crystal  space group  case  functional  remark  result
ZrSiSe  P4/nmm  on the lattice of ZrSiS  PBEsol  -  modulus of rigidity (Hill average) 110.1 GPa; Hill Young's modulus EH 273.4 GPa; C11 296.4 GPa; C12 118.3 GPa; C13 116.9 GPa; C33 291.4 GPa
WTiO4  Cmmm  -0.75% biaxial strain in the (001) plane  PBEsol  -  electronic density of states near the Fermi level (within about 0.2 eV) 0.583 states/eV per atom; total energy per atom referenced to zero strain 1.819 meV atom⁻¹; half-trace of the in-plane stress tensor (compression negative) -3.253 GPa
ZrCu  Cm  (001) in-plane biaxial strain of +0.5%  r2SCAN  -  electronic density of states near the Fermi level (within about 0.2 eV) 0.888 states/eV per atom; total energy per atom referenced to zero strain 0.400 meV atom⁻¹; half-trace of the in-plane stress tensor (compression negative) 0.764 GPa
ordered In0.75Ga0.25P  P-43m  cell parameters taken from In3GaAs4  PBE  doubtful  modulus of rigidity (Hill average) 26.33 GPa; Hill Young's modulus EH 62.86 GPa; C11 60.54 GPa; C12 21.00 GPa; C44 31.90 GPa; νH 0.194